First-principles data

Within HSE, Y5Pd4Ga(110) surface (space group P4/mmm) (t_film = 4.9 Å) is found to have an E_vac − E_F of 2.97 eV.

A 2D form of MgCd2Cl6 (space group C2/m) (3 monolayers) was studied in rVV10, where its E_vac − E_VBM equals 8.01 eV.

Within MACE-MPA-0+D3(BJ) (machine-learned potential), Al3InO4 (space group Amm2) is found to have a volume of 13.9 Å3/atom.

N substituting for O in Ba2SrRuO6 (space group R-3) (1 in 24) was studied in HSE (remark: not the ground state), where its cell spin magnetic moment equals 7 μ_B and its largest on-site spin moment equals 1.224 μ_B.

Sc5B (space group C2/m) was studied in r²SCAN, where its density of states within about 0.4 eV of the Fermi energy equals 1.303 states/eV per atom.

Pb6Sn6S8TeSe3 (space group Cm) was studied in MS-B86bl (remark: doubtful: it includes the strain energy of another functional's geometry), where its ΔE_f equals -0.35 eV per atom.

Within HSE, Fe2Ir5Ni2(110) surface (space group C2/m) (t_film = 10.6 Å) (remark: not the ground state) is found to have a density of states within about 0.2 eV of the Fermi energy of 0.496 states/eV per atom, a spin polarization near E_F of -23.75 % and a largest on-site spin moment of 3.534 μ_B.

BaMg2AuAg(100) surface (space group I4mm) (t_film = 4.5 Å) was studied in GGA-PBEsol, where its E_vac − E_F equals 2.97 eV.

Mo3Co3Al2 (space group R32) was studied in r²SCAN, where its density of states within about 0.4 eV of the Fermi energy equals 0.849 states/eV per atom.

Neutral Pt(i) in Ca2Pt3PdSi4 (space group C222) (supercell size: 30 atoms, reference: pure elements) was studied in optB88-vdW (remark: doubtful: it includes the strain energy of another functional's geometry), where its formation energy E_f equals 1.51 eV.

Within HSE, Ru2Rh3Pt4 (space group C2/m) is found to have a density of states within about 0.2 eV of the Fermi energy of 0.867 states/eV per atom.

Within HISS, the (001) surface of β-OsP4 (space group P-1) (11.7 Å film) is found to have an E_vac − E_VBM of 5.70 eV.

A (110)-cut slab of GaSnBi (around 12 angstroms thick, outermost gallium swapped out for zinc) was studied in GGA-PBEsol (remark: doubtful), where its density of states within about 0.2 eV of the Fermi energy equals 0.563 states/eV per atom.

Neutral V(Si) in La2Cu3Si (space group P63/mmc) (simulation box of 36 atoms) was studied in r²SCAN, where its density of states within about 0.4 eV of the Fermi energy equals 0.449 states/eV per atom.

Within r²SCAN, Ti substituting for Nb (next to 2 Au and 12 Nb) in Nb3Au2 (space group I4/mmm) (1 in 15) is found to have a density of states within about 0.4 eV of the Fermi energy of 0.661 states/eV per atom.

Within HSE, Hf3Se (space group I-4) is found to have a computed energy gap of 0.00 eV.

Pb(In) (6-fold site) in NiIn3 (space group P42/mnm) (sublattice concentration 1/24) was studied in r²SCAN, where its density of states within about 0.4 eV of the Fermi energy equals 0.470 states/eV per atom.

Within SG4, Sb(Sn) in NbMoSn4 (space group I4/mcm) (sublattice concentration 1/16) (remark: doubtful: it includes the strain energy of another functional's geometry) is found to have a ΔE_sub of -0.09 eV.

Lu(Sc) in LiScPdGe (space group F-43m) (x_Lu = 25%) was studied in HSE, where its lattice constant a equals 6.299 Å, its average bond length at the dopant site (8 nearest neighbors) equals 2.783 Å and its relative variation of the volume per atom equals 2.099 %.

A neutral O vacancy (site 2 of 4) in HfTiGe2O8 (space group Imm2) (24-atom cell, from the pure elements) was studied in r²SCAN+D3(BJ)-ATM (remark: doubtful: it includes the strain energy of another functional's geometry), where its formation energy E_f equals 4.72 eV.

TiVN (space group P3m1) was studied in r²SCAN+rVV10, where its density of states within about 0.4 eV of the Fermi energy equals 0.435 states/eV per atom.

Sn3CdTe4 (space group Cmmm) was studied in GGA-PBEsol, where its elastic Debye temperature θ_D equals 194.5 K.

Sc substituting for Ti (14-fold site) in Ti5Ni3 (space group P4/mmm) (1 in 20) was studied in DFT-LDA, where its density of states within about 0.4 eV of the Fermi energy equals 1.117 states/eV per atom.

Ir2Sb2TeS (space group P21) was studied in DFT-LDA, where its computed energy gap equals 0.80 eV.

Cd(In) (site 3 of 5) in Sr3ScIn12 (space group P4/mmm) (sublattice concentration 1/24) was studied in HSE (remark: doubtful: it includes the strain energy of another functional's geometry), where its ΔE_sub equals 0.11 eV.

TaCo6Si6(10-11) surface (space group P6/mmm) (t_film = 10.9 Å) was studied in BEEF-vdW, where its density of states within about 0.2 eV of the Fermi energy equals 0.621 states/eV per atom.

Within AM05, Zn2Sn2P3Sb (space group C2) is found to have a computed largest gap near E_F of 0.310 eV and a computed E_gap (HOMO-LUMO) of 0.310 eV.

CaCdPb (space group P-62m) was studied in r²SCAN, where its volume equals 27.8 Å3/atom.

Mg5Rh4Pd(110) surface (space group P4/mmm) (t_film = 6.6 Å) was studied in r²SCAN, where its E_vac − E_F equals 4.39 eV.

Within rMS-RPBEl, SrPtPoO6(11-20) surface (space group P312) (t_film = 8.1 Å) is found to have an E_vac − E_VBM of 5.62 eV.

Within mTASK, InAl4As3Sb2(010) surface (space group Imm2) (t_film = 8.4 Å) is found to have an electron affinity (EA) of 3.45 eV.

Cu substituting for Ge in rutile GeO2 (space group P42/mnm) (1 in 8) was studied in r²SCAN+D3(BJ) (remark: doubtful: the moment doesn't fit the electron count, so bands are partly filled on this k-mesh), where its cell spin magnetic moment equals 0.508 μ_B and its largest on-site spin moment equals 0.279 μ_B.